Formula & System & Method & Harmonic mean of the directional hole effective masses [m_e] \\
\hline
antifluorite lithium telluride & +2.4% strain applied along the [111] axis & LDA & 0.456 \\